Simulation summary

Calculations on the reaction SiMe2(nBu)(NMe2) → C8H20NSi* + H* (by C-H scission; SiMe2(nBu)(NMe2) = butyl(dimethylamino)dimethylsilane) on bare Ru(0001) (1.01 nm² cell, gas at 10 Pa) with transition-state theory on rev-vdW-DF2//r²SCAN+rVV10 (remark: this method missed its lab check on sticking probabilities; crowded by its periodic images) yield an Arrhenius activation energy of the surface reaction starting from the adsorbed state at 250 °C of 0.20 eV, a decadic logarithm of the rate coefficient in s⁻¹ for reaction out of the adsorbed state at 250 °C of 10.3, a log10(k_rev/s⁻¹) at 250 °C of 3.2 and a log10 of the reaction probability at 250 °C of 0.0.
With ωB97M-V/SMD//B3LYP-D4, we obtain for the first transition state in the aqueous cleavage of the Si-Si bond of Si(SiH3)2(OH)-SiH3 (a cluster model of silicon) by F⁻ with NH4⁺ (3 further explicit waters, etchant at 1 mol/L, its parts already together, associative path; at this point: Si-F forms) a Wiberg bond index of the Si–Si bond to the leaving group of 0.89, a charge of the central Si in Knizia's intrinsic atomic orbital scheme of 0.63 e, an IAO charge on the leaving Si of 0.26 e and a Wiberg bond index (WBI) for the incipient Si–F bond of 0.17.
With ωB97M-V//ωB97X-D3(BJ), we obtain for gaseous OsBr4 (name: osmium tetrabromide) (remark: not checked against measurements; a ground state's spin is unsure) an ionization energy without geometry relaxation of 8.93 eV, an adiabatic ionization energy of 8.89 eV, an E(neutral) − E(anion) with both at the neutral equilibrium geometry of 2.69 eV and an EA (adiabatic) of 3.80 eV.
With ωB97M-V//ωB97X-D3(BJ), we obtain for dissociative electron attachment to gas-phase PO2Cl yielding PO2⁻ + Cl (remark: not checked against measurements) a thermodynamic threshold energy at 0 K of 0.07 eV.